4H-SiC, boron–aluminum complex (B_Si–Al_Si), energetically preferred configuration in each charge state by hybrid DFT (HSE06) (remark: it may have changed its form; not checked against measurements) → Fermi level above E_V at which the stable charge state changes between 0 and -1, with -2% biaxial strain in the (001) plane 0.315 eV
gaseous TaF5(NH3), name: amminepentafluorotantalum by binary-encounter-Bethe (BEB) theory on G0W0 levels//ωB97X-D3(BJ) (remark: not checked against measurements) → maximum total ionisation cross section by electron impact 12.6 Å², electron ionization (EI) cross-section peak energy 110 eV